{"formula": "double perovskite Ba2YSbO6", "sg": "No. 225", "case": "substitutional Bi on the Sb site (BiSb), 1 out of 4", "xc": "rMS-RPBEl", "calculated largest energy gap near the Fermi level [eV]": 2.618, "calculated energy gap between occupied and unoccupied states [eV]": 2.618}
{"formula": "NaCrSe2", "sg": "No. 164", "case": "neutral Se vacancy (VSe), 36 atoms/cell", "xc": "HSE06+SOC", "remark": "doubtful", "calculated largest energy gap near the Fermi level [eV]": 0.512, "calculated energy gap between occupied and unoccupied states [eV]": 0.512}
{"formula": "ordered AlAs0.75Sb0.25", "sg": "No. 121", "case": "substitutional Se on the Sb site (SeSb), 1 out of 4", "xc": "HSE06", "calculated largest energy gap near the Fermi level [eV]": 1.632, "calculated energy gap between occupied and unoccupied states [eV]": 0.000}
{"formula": "CdO", "sg": "R3m", "xc": "HSE06", "calculated largest energy gap near the Fermi level [eV]": 1.070, "calculated energy gap between occupied and unoccupied states [eV]": 1.070, "experiment": "CdO (Fm-3m): optical gap 2.29 eV (polycrystal, direct, Burstein-shifted, electron concentration 0.9 to 1.6e20 cm-3, photocurrent quantum yield spectra)"}
{"formula": "β-KP2SbSe6", "sg": "P21", "case": "Sr substituting for K, 1 in 4", "xc": "r²SCAN+rVV10", "calculated largest energy gap near the Fermi level [eV]": 1.171, "calculated energy gap between occupied and unoccupied states [eV]": 0.556}
{"formula": "NaBa4B3N6", "sg": "No. 229", "xc": "HSE06", "calculated largest energy gap near the Fermi level [eV]": 3.208, "calculated energy gap between occupied and unoccupied states [eV]": 3.208}
{"formula": "ScAl2N3", "sg": "No. 119", "case": "substitutional Si on the Al site (SiAl), 1 out of 10", "xc": "HSE06", "calculated largest energy gap near the Fermi level [eV]": 3.423, "calculated energy gap between occupied and unoccupied states [eV]": 0.000}
{"formula": "Mg2ZnBN3", "sg": "No. 194", "xc": "HSE06", "calculated largest energy gap near the Fermi level [eV]": 2.096, "calculated energy gap between occupied and unoccupied states [eV]": 2.096}